1. tetragonal Ba1 Na2 Sb2 Sr1 (P-4m2): GGA-PBEsol hole mass (harmonic mean over directions) 0.988 m_e, shear modulus (Hill average) 11.29 GPa, Young's modulus (Hill average) 29.42 GPa, elastic constant C11 40.28 GPa, elastic constant C12 19.33 GPa
2. hexagonal Al2 Ga1 Ge1 La2 (P-6m2), (0001) biaxial strain, ε = -0.5%: r²SCAN strain normal to the (0001) plane 0.376 %
3. AlNbO4 (Cmmm), +3% uniaxial strain along [100]: GGA-PBEsol (remark: without LO-TO splitting) highest zone-center phonon frequency 776 cm-1
4. tetragonal Ba1 In1 Zn3 (I4mm): GGA-PBEsol formation energy -0.2 eV/atom
5. tetragonal C2 Nb1 Si1 Ta2 (I4mm): GGA-PBEsol (remark: without LO-TO splitting) highest zone-center phonon frequency 675 cm-1
6. Zn5HgS2Te4 (P3m1): HSE volume 27 Å³/atom
7. monoclinic Ba1 Lu2 Se6 Sr1 (Cm): GGA-PBEsol (remark: without LO-TO splitting) highest zone-center phonon frequency 216 cm-1
8. Mg2BeHgZn2TeS5 (P1): LDA (remark: doubtful: it includes the strain energy of another functional's geometry) energy of mixing from Mg2BeHgZn2Te6 and Mg2BeHgZn2S6 in the C2 structure 10.14 meV/atom
9. calcium ferrite-type SrIn2O4, (010) biaxial strain, ε = -3%: M05 calculated band gap 4.6 eV; vs lab value: unstrained SrIn2O4 (tunnel structure, Pnma): band gap = 3.6 eV
10. monoclinic Au2 Ga2 Se1 Te3 (C2), (001) biaxial strain, ε = -2.4%: r²SCAN lattice constant a 13.12 Å, lattice constant b 6.045 Å, lattice constant c 6.310 Å, density 7.374 g/cm³, mean distance to the nearest neighbour 2.556 Å, shortest distance from Te to its first shell of neighbours 2.614 Å
11. Ga3As2Sb (P3m1), on the lattice of Al3As2Sb: r²SCANh calculated band gap 0.3 eV
12. orthorhombic Ag1 Ca1 Te3 Y1 (Cmcm): r²SCAN formation energy -1.3 eV/atom